Calculations on an N atom (in C2H6NSi; bonded to 2 C and Si; accepting an H bond from O) of the adsorbed product of the step O-SiH(NMe2)2* → O-SiH(NMeCH2)* + HNMe2 (earlier: SiH(NMe2)3 binds at O-H and loses NMe2 as HNMe2) on amorphous SiO$_{2}$ surface with OH at an areal density of 4.1 nm⁻² (adsorbed at a surface density of 0.69 × 10¹⁴ per cm²) with HSE06 ΔSCF on r2SCAN+rVV10 geometries (remark: not checked against measurements; one small patch, and a learned potential made the glass; the surface is metastable, as it has a lower form; the product may have lower forms) yield a core-level N 1s binding-energy shift (relative to N bonded to 2 C and Si in gaseous SiH(NMe2)3) of 0.83 eV. With PBEsol ΔSCF on r2SCAN geometries, we obtain for the silicon–nitrogen complex (Si$_\text{Hf}$–N$_\text{i}$) in baddeleyite-type hafnia (charge -1, on the O site with 4 Hf at 2.14 to 2.25 Å, atom: N with 1 O at 1.45 Å, 1 Si at 1.76 Å and 2 Hf at 2.22 to 2.57 Å, part of the defect) (remark: such values missed their lab check) a core-level N 1s binding-energy shift (relative to N on O's site at charge -1) of 2.53 eV. Calculations on N on Si's site in beta-Si3N4 in P63/m (charge -3, atom: N with 2 N at 1.48 to 1.62 Å and 1 Si at 1.89 Å, part of the defect) with PBEsol ΔSCF on r2SCAN geometries (remark: such values missed their lab check) yield a core-level N 1s binding-energy shift (relative to the mean over N's sites in the perfect crystal) of -0.71 eV. Calculations on antisite nitrogen on the aluminum sublattice (N$_\text{Al}$) in wurtzite aluminum nitride in P6$_{3}$mc, hexagonal (charge +2, atom: N with 4 N at 1.57 to 1.58 Å, part of the defect) with PBEsol ΔSCF on r2SCAN geometries (remark: such values missed their lab check) yield a core-level N 1s binding-energy shift (relative to the perfect crystal) of 8.41 eV. With r2SCAN ΔSCF on r2SCAN+rVV10 geometries, we obtain for an N atom (bonded to 2 C and Si, and to Ru of the surface) of intact adsorbed SiMe3(NMe2) on adsorbate-free Ru (0001) facet (adsorbed at a surface density of 0.99 × 10¹⁴ per cm²) (remark: not checked against measurements) a core-level N 1s binding-energy shift (relative to N bonded to 2 C and Si in gaseous SiMe3(NMe2), after adding the adsorbate-free surface's work function) of 0.69 eV, an initial-state part of the N 1s shift (relative to N bonded to 2 C and Si in gaseous SiMe3(NMe2), after adding the adsorbate-free surface's work function) of 3.23 eV and a final-state (screening) part of the N 1s shift (relative to N bonded to 2 C and Si in gaseous SiMe3(NMe2), after adding the adsorbate-free surface's work function) of -2.54 eV.